Q: What does r2SCAN+rVV10 give for Cs2Hg2SnBr4 (I4/mmm)?
A: The Bader volume averaged over Cs sites is 37.3 Å³, the Bader volume averaged over Hg sites is 32.8 Å³, the Bader volume averaged over Sn sites is 22.4 Å³ and the Bader volume averaged over Br sites is 37.7 Å³.

Task: estimate the r2SCAN+rVV10 result for Sr6Te5 (C2/m).
Answer: E_above_hull 55 meV atom⁻¹, cohesive energy Ec 4.00 eV/atom, D_calc 4.45 g/cm3 and E_form (SOC) -1.792 eV/atom

Task: estimate the r2SCAN + spin-orbit coupling result for C6H12ClNO2 (P21).
Answer: SOC-induced valence-band spin splitting 5 meV and CB spin splitting 0.00 meV

Task: estimate the r2SCAN+rVV10 result for the 119Sn Mössbauer spectrum of In4SnTe7 (Pmn21).
Answer: Sn Mössbauer shift δ (w.r.t. CaSnO3 or SnO2) 3.28 mm/s, Mössbauer quadrupole splitting of tin 1.01 mm/s, zz component of the Sn electric-field-gradient tensor in its principal axis system -11.4 ×10²¹ V/m² and η of the EFG at Sn 0.70

Task: estimate the HSE06 result for Bi2GeO5 (Cm).
Answer: computed minimum direct band gap 3.53 eV, computed band gap in the presence of spin-orbit coupling 2.68 eV and computed minimum direct band gap with spin-orbit coupling 3.04 eV
In the lab, Bi2GeO5 (orthorhombic, Cmc21) shows an optical gap of 3.35 eV (powder, nanostructure, from absorption edge near 370 nm, nanosheet microflowers, UV-vis diffuse reflectance).

Q: What does r2SCAN give for La2Rh4BiAs3 (P-4m2)?
A: The formation energy from the elements is -0.89 eV/atom.

Task: estimate the r2SCAN result for Ag5Pb2O6 (P-31m).
Answer: elastic modulus c11 131 GPa, elastic modulus c12 84.7 GPa, elastic modulus c13 86.8 GPa, elastic modulus c33 206 GPa, elastic modulus c44 8.6 GPa and elastic modulus c15 -0.6 GPa

Task: estimate the r2SCAN+rVV10 result for Y8PTe3Se3 (R-3m).
Answer: g(EF) 0.34 per eV per atom

Q: What does r2SCAN+rVV10 give for PdTiSe4 (P2/m)?
A: The V/N is 21.7 Å³/atom.

Task: estimate the r2SCAN result for the 99Ru Mössbauer spectrum of MgRuTeO6 (P42nm).
Answer: isomeric shift of ruthenium referred to Ru metal -0.24 mm/s, quadrupole coupling eQV_zz at the Ru site 1.39 mm/s, zz component of the Ru electric-field-gradient tensor in its principal axis system 18.0 ×10²¹ V/m² and η of the EFG at Ru 0.09

Task: estimate the r2SCAN result for Sc3RhPd2Ga3 (P-62m).
Answer: ratio of absorption cross-section to particle volume for a small sphere suspended in water at wavelengths of 400 to 700 nm 14 μm²/μm³ and ratio of absorption cross-section to particle volume for a small sphere suspended in water at wavelengths of 700 to 1350 nm 5.8 μm²/μm³

Q: What does r2SCAN give for Zr2Co2Al (Immm)?
A: The shear modulus G is 50.2 GPa, the elastic modulus is 135 GPa, the Poisson's ratio σ is 0.34, the D_calc is 6.84 g/cm3, the bulk modulus is 140 GPa and the universal elastic anisotropy (AU) is 1.1.